{"compound": "breaking of the Si–N bond of Si(NH2)2-NH by a water molecule with the aid of H3PO4 in aqueous medium (silicon nitride modeled as the ring cluster Si(NH2)2NH(SiH2NH))", "system": "explicit solvation by 3 further H2O, 1 mol dm⁻³ etchant, by an associative mechanism", "method": "r2SCAN-D4/SMD//B3LYP-D4", "remark": "this method missed its lab check", "Gibbs free energy of the fourth intermediate (adduct) relative to the separated reactants at 25 °C [kJ mol⁻¹]": -86.1, "INT6 adduct free energy at 25 °C referenced to infinitely separated reactants [kJ mol⁻¹]": -93.5, "ΔG(TS6, Si–N cleavage) vs. separated reactants at 25 °C [kJ mol⁻¹]": -90.3}